Computed values

- Nb2VMo8 in P1: r2SCAN EFG tensor eigenvalue Vzz for V 0.39 ×10²¹ V/m², asymmetry parameter η of the V EFG tensor 0.88, magnitude of the V quadrupole coupling constant 0.491 MHz, highest zero-field quadrupole resonance frequency of the V nuclei 0.096 MHz
- monoclinic K₂Np₂Se₆U in C2/m: r2SCAN+rVV10 EFG tensor eigenvalue Vzz for K -1.11 ×10²¹ V/m², asymmetry parameter η of the K EFG tensor 0.05, magnitude of the K quadrupole coupling constant 1.62 MHz, highest zero-field quadrupole resonance frequency of the K nuclei 0.810 MHz
- monoclinic Co₂NP₂Sr₂ in C2/m: r2SCAN EFG tensor eigenvalue Vzz for Sr -1.40 ×10²¹ V/m², asymmetry parameter η of the Sr EFG tensor 0.56, magnitude of the Sr quadrupole coupling constant 10.3 MHz, highest zero-field quadrupole resonance frequency of the Sr nuclei 1.68 MHz, EFG tensor eigenvalue Vzz for Co -4.11 ×10²¹ V/m², asymmetry parameter η of the Co EFG tensor 0.65
- orthorhombic B₂Bi₂O₇Zn in Pba2: r2SCAN EFG tensor eigenvalue Vzz for Zn 2.09 ×10²¹ V/m², asymmetry parameter η of the Zn EFG tensor 1, magnitude of the Zn quadrupole coupling constant 6.16 MHz, highest zero-field quadrupole resonance frequency of the Zn nuclei 1.63 MHz
- monoclinic AtSbTe in C2/m: r2SCAN+rVV10 EFG tensor eigenvalue Vzz for Sb -14.3 ×10²¹ V/m², asymmetry parameter η of the Sb EFG tensor 0.11, magnitude of the Sb quadrupole coupling constant 188 MHz, highest zero-field quadrupole resonance frequency of the Sb nuclei 56.4 MHz, EFG tensor eigenvalue Vzz for Te 21.2 ×10²¹ V/m², asymmetry parameter η of the Te EFG tensor 0.54
- orthorhombic C₄Sc₃Zn in Immm: r2SCAN EFG tensor eigenvalue Vzz for Zn -1.40 ×10²¹ V/m², asymmetry parameter η of the Zn EFG tensor 0.79, magnitude of the Zn quadrupole coupling constant 4.12 MHz, highest zero-field quadrupole resonance frequency of the Zn nuclei 1.13 MHz, EFG tensor eigenvalue Vzz for C -1.65 ×10²¹ V/m², asymmetry parameter η of the C EFG tensor 0.05
- protoamphibole F₂Mg₇O₂₂Si₈: r2SCAN EFG tensor eigenvalue Vzz for F -2.73 ×10²¹ V/m², asymmetry parameter η of the F EFG tensor 0.23
- monoclinic Hf₃ScZr₆ in C2/m: r2SCAN EFG tensor eigenvalue Vzz for Sc 1.95 ×10²¹ V/m², asymmetry parameter η of the Sc EFG tensor 0.44, magnitude of the Sc quadrupole coupling constant 10.4 MHz, highest zero-field quadrupole resonance frequency of the Sc nuclei 2.18 MHz
- monoclinic Co₂Sc₂Si in C2/c: r2SCAN EFG tensor eigenvalue Vzz for Sc 3.17 ×10²¹ V/m², asymmetry parameter η of the Sc EFG tensor 0.92, magnitude of the Sc quadrupole coupling constant 16.9 MHz, highest zero-field quadrupole resonance frequency of the Sc nuclei 3.29 MHz, EFG tensor eigenvalue Vzz for Co 0.68 ×10²¹ V/m², asymmetry parameter η of the Co EFG tensor 0.40
- orthorhombic NiPdY in Imma: r2SCAN EFG tensor eigenvalue Vzz for Pd -11.1 ×10²¹ V/m², asymmetry parameter η of the Pd EFG tensor 0.19, magnitude of the Pd quadrupole coupling constant 177 MHz, highest zero-field quadrupole resonance frequency of the Pd nuclei 52.8 MHz
- trigonal PdPt₂Si₂Sr in P-3m1: r2SCAN EFG tensor eigenvalue Vzz for Sr -3.22 ×10²¹ V/m², asymmetry parameter η of the Sr EFG tensor 0.00, magnitude of the Sr quadrupole coupling constant 23.8 MHz, highest zero-field quadrupole resonance frequency of the Sr nuclei 3.96 MHz, EFG tensor eigenvalue Vzz for Pd 2.48 ×10²¹ V/m², asymmetry parameter η of the Pd EFG tensor 0.00
- tetragonal La₂Rh₅Sb₂ in P4/mmm: r2SCAN EFG tensor eigenvalue Vzz for Sb 20.9 ×10²¹ V/m², asymmetry parameter η of the Sb EFG tensor 0.00, magnitude of the Sb quadrupole coupling constant 275 MHz, highest zero-field quadrupole resonance frequency of the Sb nuclei 82.4 MHz